First-principles data

| compound | symmetry | method | result | experiment |
|---|---|---|---|---|
| orthorhombic YBH | Cmcm, No. 63 | r2SCAN+rVV10 | mass density 4.59 g/cc; decomposition energy (negative if stable) 56 meV atom⁻¹; cohesive energy (E_coh) 5.01 eV per atom; DOS at EF 0.39 per eV per atom | - |
| LiTaMoO6 | P21/c | r²SCAN | mass density 6.49 g/cc; decomposition energy (negative if stable) 53 meV atom⁻¹; cohesive energy (E_coh) 6.10 eV per atom | - |
| orthorhombic K2PtAs2 | Cmcm, No. 63 | r²SCAN | mass density 4.98 g/cc; decomposition energy (negative if stable) 8 meV atom⁻¹ | - |
| tetragonal ScCoC2 | P4/nmm, No. 129 | r²SCAN | mass density 5.31 g/cc; decomposition energy (negative if stable) 9 meV atom⁻¹; cohesive energy (E_coh) 6.34 eV per atom; DOS at EF 0.11 per eV per atom | - |
| tetragonal LiSr2TcO6 | I4/m, No. 87 | r²SCAN | mass density 5.19 g/cc; decomposition energy (negative if stable) -52 meV atom⁻¹; cohesive energy (E_coh) 5.24 eV per atom | - |
| tetragonal Mg2Cd | I41/amd, No. 141 | r²SCAN | mass density 4.17 g/cc; decomposition energy (negative if stable) 27 meV atom⁻¹; cohesive energy (E_coh) 1.56 eV per atom; DOS at EF 0.35 per eV per atom | - |
| CaPbBr4 | P21/c | rev-vdW-DF2 | mass density 4.55 g/cc; decomposition energy (negative if stable) 27 meV atom⁻¹ | - |
| cubic Li2LaAl | Fm-3m, No. 225 | r²SCAN | mass density 3.48 g/cc; decomposition energy (negative if stable) 21 meV atom⁻¹; cohesive energy (E_coh) 2.88 eV per atom; DOS at EF 0.23 per eV per atom | - |
| rhombohedral Ba3LaP3 | R3c, No. 161 | r2SCAN+rVV10 | mass density 4.90 g/cc; decomposition energy (negative if stable) -17 meV atom⁻¹; cohesive energy (E_coh) 4.51 eV per atom | - |
| orthorhombic Sr2MgAl2 | Immm, No. 71 | r²SCAN | mass density 2.78 g/cc; cohesive energy (E_coh) 2.65 eV per atom | - |
| monoclinic ditin trioxide | P21/c, No. 14 | r²SCAN | mass density 6.18 g/cc; decomposition energy (negative if stable) 10 meV atom⁻¹; cohesive energy (E_coh) 4.68 eV per atom | - |
| trigonal Ba4N2HCl | P-3m1, No. 164 | r2SCAN+rVV10 | mass density 5.21 g/cc; cohesive energy (E_coh) 3.97 eV per atom | - |
| orthorhombic copper silver sulfide | Cmcm, No. 63 | r²SCAN | mass density 6.14 g/cc; decomposition energy (negative if stable) 17 meV atom⁻¹; cohesive energy (E_coh) 3.42 eV per atom | density = 6.26 g/cm³ (stromeyerite) |
| Ca3CuZr2N4 | R3m | r2SCAN+rVV10 | mass density 4.70 g/cc; cohesive energy (E_coh) 5.56 eV per atom; DOS at EF 0.226 per eV per atom | - |
| Au2ZrAl | Fm-3m | r²SCAN | mass density 11.78 g/cc; decomposition energy (negative if stable) 39 meV atom⁻¹; cohesive energy (E_coh) 4.61 eV per atom; DOS at EF 0.30 per eV per atom | - |
| monoclinic Tl4OF2 | C2/m, No. 12 | r2SCAN+rVV10 | mass density 9.62 g/cc; decomposition energy (negative if stable) 49 meV atom⁻¹; cohesive energy (E_coh) 3.33 eV per atom | - |
| orthorhombic Rb2AgCl | Cmcm, No. 63 | r²SCAN | mass density 3.37 g/cc; decomposition energy (negative if stable) 61 meV atom⁻¹; cohesive energy (E_coh) 2.47 eV per atom; DOS at EF 0.13 per eV per atom | - |
| tetragonal RaPH | P4/nmm, No. 129 | r²SCAN | mass density 5.99 g/cc; decomposition energy (negative if stable) 101 meV atom⁻¹; cohesive energy (E_coh) 3.11 eV per atom | - |
| SrIF | Pnma | r²SCAN | mass density 4.58 g/cc; decomposition energy (negative if stable) 46 meV atom⁻¹; cohesive energy (E_coh) 4.41 eV per atom | - |
| trigonal CaGaTeBr3 | P3m1, No. 156 | r2SCAN+D3 | mass density 4.06 g/cc; decomposition energy (negative if stable) 16 meV atom⁻¹ | - |
| rhombohedral Li2TiWO6 | R3, No. 146 | r²SCAN | mass density 5.68 g/cc; decomposition energy (negative if stable) 11 meV atom⁻¹; cohesive energy (E_coh) 5.97 eV per atom | - |
| DyOCl | R-3m | r2SCAN+rVV10 | mass density 6.22 g/cc; decomposition energy (negative if stable) 12 meV atom⁻¹ | - |
| HgSbO3 | P-31m | r²SCAN | mass density 6.71 g/cc; decomposition energy (negative if stable) -17 meV atom⁻¹; cohesive energy (E_coh) 3.49 eV per atom | - |
| monoclinic Na2NbVN4 | Pc, No. 7 | r²SCAN | mass density 3.53 g/cc; cohesive energy (E_coh) 5.00 eV per atom | - |